DFT results

Compound, Space group, System, Functional, Result
Ag, Fm-3m, "(111) surface, 4.7 Å film", PBEsol, average nearest-neighbour interatomic distance 2.864 Å; z_max − z_min of the slab's atomic positions 2.368 Å; closest atom–atom distance 2.864 Å
CoGa3, P42/mnm, "(100) surface, 15.7 Å film", PBE, average nearest-neighbour interatomic distance 2.377 Å; z_max − z_min of the slab's atomic positions 14.65 Å; closest atom–atom distance 2.309 Å
WGeSi, No. 107, "(100) surface, 8.1-Å-thick slab", PBEsol, average nearest-neighbour interatomic distance 2.580 Å; z_max − z_min of the slab's atomic positions 6.686 Å; closest atom–atom distance 2.507 Å
As2Se3, No. 12, "ultrathin sheet, 2-layer stack", PBE+D3(BJ), average nearest-neighbour interatomic distance 2.530 Å; out-of-plane distance between the outermost atoms 12.40 Å; mean interlayer spacing ⟨d⟩ 6.615 Å
hcp Pb, No. 194, "(0001) surface, 17.5-Å-thick slab", PBEsol, average nearest-neighbour interatomic distance 3.416 Å; z_max − z_min of the slab's atomic positions 14.34 Å; closest atom–atom distance 3.404 Å
ScTiN2, No. 59, "(010) surface, 4.4-Å-thick slab", PBE, average nearest-neighbour interatomic distance 2.089 Å; z_max − z_min of the slab's atomic positions 2.194 Å; closest atom–atom distance 2.018 Å
Rh, No. 225, "(111) surface, 6.6-Å-thick slab", r2SCAN, average nearest-neighbour interatomic distance 2.642 Å; z_max − z_min of the slab's atomic positions 4.274 Å; closest atom–atom distance 2.642 Å
Sr3GaN3, No. 176, "(0001) surface, 10.7-Å-thick slab", PBEsol, average nearest-neighbour interatomic distance 2.183 Å; z_max − z_min of the slab's atomic positions 8.186 Å; closest atom–atom distance 1.910 Å
Al4PAsSb2, R3m, "(11-20) surface, 4.2 Å film", PBE, average nearest-neighbour interatomic distance 2.467 Å; z_max − z_min of the slab's atomic positions 3.008 Å; closest atom–atom distance 2.307 Å
Mn2PAs, No. 26, "(010) surface, 5.9-Å-thick slab", PBEsol, average nearest-neighbour interatomic distance 2.249 Å; z_max − z_min of the slab's atomic positions 4.758 Å; closest atom–atom distance 2.170 Å
CoSbS, No. 198, "(001) surface, 8.6-Å-thick slab", PBEsol, average nearest-neighbour interatomic distance 2.265 Å; z_max − z_min of the slab's atomic positions 7.273 Å; closest atom–atom distance 2.142 Å
vacancy-ordered double perovskite Cs2SnCl6, No. 225, "(110) surface, 3.7-Å-thick slab", PBEsol, average nearest-neighbour interatomic distance 2.668 Å; z_max − z_min of the slab's atomic positions 3.451 Å; closest atom–atom distance 2.453 Å